Task: estimate the DD-PBE0 on HSE06 geometries result for Si on Al's site next to Zr on Al's site in alpha-Al2O3 [R-3c] (charge -1, spin 1/2, about C1 symmetry, nucleus: O with 1 Si at 1.75 Å and 3 Al at 1.87 to 2.13 Å, 3.58 Å from the atom with the most spin) (remark: this charge is never the stable one).
Answer: isotropic ¹⁷O hyperfine coupling a -8.01 MHz, axial ¹⁷O hyperfine coupling b (A∥ = a + 2b) -0.98 MHz, quadrupole coupling eQVzz/h of ¹⁷O 2.84 MHz and net spin on the atom (in its Voronoi cell) 0.007 electrons